Formula & Symmetry & System & Functional & Median free path ℓ of the phonons that carry heat [nm] & Median speed of heat-carrying phonons [km s⁻¹] & Median lifetime of heat-carrying phonons [ps] \\
\hline
SrB2S4 & Cccm & at 300 K & r²SCAN & 25 & 3.4 & 5.9 \\
BaCu$_{2}$V$_{2}$O$_{8}$ (barium copper vanadium oxide) & No. 122 & at 300 K & r²SCAN & 19 & 2.2 & 9.7 \\
BaTeSe & No. 9 & at 300 K & r2SCAN+rVV10 & 13 & 1.4 & 7.4 \\
BaFe$_{2}$(SeO$_{3}$)$_{4}$ & No. 13 & at 600 K & r2SCAN+U & 3.1 & 1.8 & 1.9 \\
M'-ErTaO$_{4}$ & - & at 300 K & r²SCAN & 24 & 2.7 & 8.7 \\
Nd2TeS2 & P-3m1 & at 600 K & r2SCAN+rVV10 & 13 & 2.0 & 6.0 \\
Mg2CdZn2S5 & I-4m2 & at 600 K & r²SCAN & 39 & 2.5 & 16 \\
La$_{2}$O$_{2}$S & No. 194 & at 300 K & r²SCAN & 65 & 2.7 & 22 \\
BaSn$_{2}$S$_{5}$ (barium tin sulfide) & No. 56 & at 300 K & r2SCAN+rVV10 & 26 & 2.0 & 13 \\
spinel Co$_{2}$SiO$_{4}$ & - & at 600 K & r2SCAN+U & 29 & 4.0 & 6.1 \\
SmCuS$_{2}$ (samarium copper sulfide) & No. 14 & at 300 K & r²SCAN & 38 & 2.5 & 14 \\
SrLa2Ta2N6 & I4/mmm & at 600 K & r²SCAN & 4.7 & 2.8 & 2.5 \\
MgCr$_{2}$SnSe$_{6}$ (magnesium chromium tin selenide) & No. 146 & at 600 K & r²SCAN & 33 & 2.4 & 11 \\
MnGaAlSe4 & I-4 & at 600 K & r2SCAN+rVV10 & 39 & 2.1 & 16 \\
CuBSeS & Cc & at 300 K & r²SCAN & 140 & 3.3 & 40 \\
CaCuN & P42/mmc & at 300 K & r²SCAN & 14 & 3.0 & 5.1 \\